First-principles data

According to PBEsol on HSE06 geometries, Si_Al in wurtzite AlN (P6₃mc) (charge 0, spin 1/2, about Cs symmetry, nucleus: Al with 4 N at 1.88 to 1.91 Å, 5.22 Å from the atom with the most spin, mean of 2 alike) (remark: this charge is never the stable one) has an e²qQ/h of ²⁷Al of 2.11 MHz and an integrated spin magnetization in the atom's Voronoi volume of 0.010 electrons.

At the RPBE//r2SCAN+rVV10 level, the reaction Mg(C5H5)2(g) + H* → MgC5H5* + C5H6(g) (exchange with a surface group; the molecule's C atom bonds to the surface group's H atom, and the rest of the molecule stays on the surface) at a surface Ga atom on Al₀.₂₅Ga₀.₇₅N(0001):H (θ(H) = 3/4, in-plane cell area 1.04 nm²) (remark: not checked against measurements; one random arrangement of the alloy; other bonds change too) shows a reaction energy from separated reactants to separated products of 1.26 eV, a reaction energy ΔE, separated reactants → adsorbed products (before desorption) of 1.21 eV and a desorption energy E_des (gaseous product) of 0.05 eV.

At the HSE level, Au_Cd in cubic CdTe shows a d_min(Au–Te), q = 0 of 2.73 Å, an off-center distance of the Au dopant, charge state 0 of 0.05 Å, a d_min(Au–Te), q = -1 of 2.73 Å and an off-center distance of the Au dopant, charge state -1 of 0.04 Å.

At the PBE0-D3(BJ)/SMD//B3LYP-D4 level, the aqueous cleavage of the Si-Si bond of Si(OH)-Si under the dimer of a nine-atom cage cut from Si(100) and capped with H (a cluster model of silicon) by HF2⁻ (3 further explicit waters, etchant at 1 mol/L, associative path) (remark: this method missed its lab check) shows a G(reactant complex) − G(separated reactants) at 25 °C of 20.8 kJ/mol, a Gibbs activation energy ΔG‡ of TS1 measured from the separate reactants (2 H transfers with formation of the Si-F bond, 25 °C) of 53.9 kJ/mol, a ΔG of the first intermediate (adduct) vs. separated reactants at 25 °C of 38.3 kJ/mol, a ΔG(separated reactants → TS2) for Si–Si bond cleavage at 25 °C of 62.8 kJ/mol, a Gibbs energy of the 2nd intermediate with respect to the infinitely separated reactants at 25 °C (bond ruptured, new group attached to the centre) of 56.4 kJ/mol and a ΔG‡ of TS3 (step with 3 H transfers) with respect to the separated reactants at 25 °C of 57.6 kJ/mol.

At the ωB97M-V without VV10//ωB97X-D3(BJ) level, gaseous IrOBr3 (name: tribromooxoiridium) shows a dipole moment μ of 0.09 D.

At the r2SCAN+rVV10 level, a rearranged form of bare monoclinic HfO2(001), after adsorbing 8.5 HF per nm² (1.05 nm² cell) (remark: a rebuilt layer, which a real surface needn't reach) shows a mean net atomic charge (Bader) of added H with 1 O neighbors of 0.63 e and a mean length of the H-O bonds formed by added H with O coordination number 1 of 0.969 Å.

According to r²SCAN, an O atom (bonded to 4 In; 3.59 Å from the defect) at an O vacancy (charge +2; the missing O was bonded to 3 In; nearest metals In at 2.1 Å, In at 2.6 Å, In at 3.4 Å, In at 3.5 Å and In at 3.5 Å) in amorphous In-Zn-O with In:Zn = 2:1 (remark: not checked against measurements; a learned potential made the glass; without the cell's charged background, about 0.2 eV higher per unit of positive charge; with the core hole its sign may differ) has a ΔE_B(O 1s, initial state) with respect to the pristine-film O average of 0.23 eV and a change in the atom's initial-state O 1s binding energy on introducing the defect of 0.11 eV.

At the harmonic transition-state theory on r2SCAN+rVV10//rev-vdW-DF2 level, CH₂C(CH₂)NCH(ads) → CH₂C(CH₂)N(ads) + CH(ads) on CoSi₂(111) with Si termination (remark: the same calculation in rev-vdW-DF2 missed its lab check on barriers) shows a log10 k_f(200 °C) in s⁻¹ of 4.1, a log10 k_f(300 °C) in s⁻¹ of 5.6, a log10 k_f(400 °C) in s⁻¹ of 6.7 and a log10 of the site-normalized backward rate constant in s⁻¹ at unit coverages, 300 °C of 6.3.

According to rev-vdW-DF2//r2SCAN+rVV10, the reaction In* + 3 F* + 2 CO(g) → In vacancy + InF3(CO)2(g) at a top In atom (originally bonded to 3 O and 3 F) on F-terminated bixbyite In₂O₃(111) (3.4 F nm⁻²) (1.78 nm^2 surface supercell) (remark: not checked against measurements) has an overall ΔE per removed atom of 4.73 eV.

At the GGA-PBEsol level, Hf₀.₅Zr₀.₅O₂, tetragonal, S.G. P42/nmc, 3.12% of cation sites occupied by Si (stress-free, Zr₁₆Hf₁₅SiO₆₄ SQS supercell, one configuration) (remark: not checked against measurements) shows a shortest cell edge in the pseudocubic setting of 5.050 Å, an intermediate axis length of the pseudocubic unit cell of 5.052 Å and a longest pseudocubic lattice parameter of 5.165 Å.

At the LAK + Landauer transport level, hcp Ru asymmetric 86° GB (8 -9 1 5)/(4 -3 -1 -15) with interstitial O (MLIP stability rank 1/143 (rank 1 most stable), solute coverage 0.97 atoms/nm²) (remark: the same calculation in r2SCAN missed its lab check on pure metals' clean boundaries) shows a solute-induced increase in specific grain boundary resistance of 0.040 fΩ m², a resistance–area product (RA) of 0.862 fΩ m², a 1 − T̄ for electrons incident from the (8 -9 1 5) grain (T̄ = mean transmission probability) of 55.7 %, a 1 − T̄ for electrons incident from the (4 -3 -1 -15) grain (T̄ = mean transmission probability) of 61.5 % and a G/A (Landauer) of 0.6803 ×10¹⁵ S/m².

At the r2SCAN+rVV10 level, Gd-doped zinc-blende GaN (50% of cations replaced) (stress-free, Ga₂₄Gd₂₄N₄₈ SQS supercell, one configuration) shows an average volume per cation of 29.27 Å^3.